1. La2Pd2Ge3 (Cmcm): r2SCAN ωp 2.26 eV, √⟨v_F²⟩ 3.02 ×10⁵ m/s, resistivity–mean free path product (ρλ) 32.9 ×10⁻¹⁶ Ω m², ħω_p,min 1.73 eV, largest intraband plasma frequency 2.74 eV, ρ × λ (best axis) 24.4 ×10⁻¹⁶ Ω m²
2. Rb2NaGaBi2 (Ibam): r2SCAN+rVV10 effective mass of electrons 0.11 m_e
3. CaAu7Ga2Sn2 (Cmmm): r2SCAN imaginary dielectric function ε2 (interband only) at 3 eV 8.9, imaginary dielectric function ε2 (interband only) at 5 eV 4.6
4. Eu2H3Br (P-3m1): r2SCAN elastic tensor component C11 84.8 GPa, elastic tensor component C12 27.4 GPa, elastic tensor component C13 19.4 GPa, elastic tensor component C33 74.4 GPa, elastic tensor component C44 27.5 GPa, elastic tensor component C14 11.8 GPa
5. Sr3In2As4 (C2/c): HSE06 theoretical Eg 1.23 eV
6. Na2TlInSe4 (I-4): r2SCAN+rVV10 main component Vzz of the EFG tensor at Se -25.2 ×10²¹ V/m², selenium electric field gradient (EFG) asymmetry parameter 0.73
7. BaRh2Sn (Pmmn): r2SCAN average partial charge on barium by Bader partitioning 1.25 e, average partial charge on rhodium by Bader partitioning -0.74 e, average partial charge on tin by Bader partitioning 0.23 e
8. LiIO3 (P6_3): r2SCAN energy spacing of the two uppermost valence bands 0.00 eV
9. NbV2Pt9 (P4/mmm): r2SCAN average partial charge on niobium by Bader partitioning 1.73 e, average partial charge on vanadium by Bader partitioning 1.39 e, average partial charge on platinum by Bader partitioning -0.50 e
10. Cs3Na(CO3)2 (P-3m1): HSE06 theoretical minimum direct band gap 5.14 eV, theoretical band gap including spin-orbit coupling 5.14 eV
11. RbLi2CuSe2 (I4/mmm): r2SCAN+rVV10 Rb 4p orbital occupancy per atom 6.0, DOS-weighted average of E − E_VBM over occupied Rb 4p states -11.27 eV, Cu 3d orbital occupancy per atom 9.8, DOS-weighted average of E − E_VBM over occupied Cu 3d states -1.77 eV, Se 4p orbital occupancy per atom 5.2, DOS-weighted average of E − E_VBM over occupied Se 4p states -2.01 eV
12. CsCrGeTe3 (P2_1/m): HSE06 theoretical minimum direct band gap 1.03 eV, theoretical band gap including spin-orbit coupling 0.78 eV